DFT results

| Crystal | Symmetry | Method | Result |
|---|---|---|---|
| BaPt2ZnGa | I-4m2 | r2SCAN | magnitude of the Zn quadrupole coupling constant 6.18 MHz; max. NQR freq. (Zn) 1.85 MHz; Ga-site Vzz -1.42 ×10²¹ V/m²; asymmetry parameter η of the Ga EFG tensor 0.00; magnitude of the Ga quadrupole coupling constant 5.87 MHz; max. NQR freq. (Ga) 2.93 MHz |
| LaY2AlN | P4/mmm | r2SCAN | magnitude of the N quadrupole coupling constant 0.694 MHz; max. NQR freq. (N) 0.520 MHz |
| C10H12ClF6N4OPPtS | P-1 | r2SCAN+rVV10 | magnitude of the Cl quadrupole coupling constant 44.4 MHz; max. NQR freq. (Cl) 22.3 MHz |
| MnGaGe | P4/nmm | r2SCAN | magnitude of the Ga quadrupole coupling constant 25.9 MHz; max. NQR freq. (Ga) 13.0 MHz; Ge-site Vzz -6.79 ×10²¹ V/m²; asymmetry parameter η of the Ge EFG tensor 0.00; magnitude of the Ge quadrupole coupling constant 32.2 MHz; max. NQR freq. (Ge) 5.36 MHz |
| C10H8N2O2 | C2/c | r2SCAN+rVV10 | magnitude of the N quadrupole coupling constant 1.59 MHz; max. NQR freq. (N) 1.23 MHz |
| BaCrN3 | P21/m, no. 11 | r2SCAN | magnitude of the Cr quadrupole coupling constant 2.99 MHz; max. NQR freq. (Cr) 1.53 MHz |
| NiPd6Zn2 | P42/mnm, no. 136 | r2SCAN | magnitude of the Zn quadrupole coupling constant 2.73 MHz; max. NQR freq. (Zn) 0.752 MHz |
| Rb2GaPu3O12 | C2/m, no. 12 | r2SCAN+U | magnitude of the Ga quadrupole coupling constant 25.9 MHz; max. NQR freq. (Ga) 12.9 MHz |
| Rh3ZnGa2 | P4/mmm, no. 123 | r2SCAN | magnitude of the Ga quadrupole coupling constant 1.37 MHz; max. NQR freq. (Ga) 0.686 MHz |
| Nb2Pd9Zn | P4/mmm, no. 123 | r2SCAN | magnitude of the Zn quadrupole coupling constant 1.73 MHz; max. NQR freq. (Zn) 0.518 MHz |
| RbNiTc2O8 | C2/m, no. 12 | r2SCAN+U | magnitude of the Ni quadrupole coupling constant 4.93 MHz; max. NQR freq. (Ni) 2.53 MHz; Tc-site Vzz 7.66 ×10²¹ V/m²; asymmetry parameter η of the Tc EFG tensor 0.55; magnitude of the Tc quadrupole coupling constant 23.9 MHz; max. NQR freq. (Tc) 3.88 MHz |
| SrNiC2 | Amm2, no. 38 | r2SCAN | magnitude of the Ni quadrupole coupling constant 47.0 MHz; max. NQR freq. (Ni) 23.5 MHz; C-site Vzz -4.37 ×10²¹ V/m²; asymmetry parameter η of the C EFG tensor 0.67 |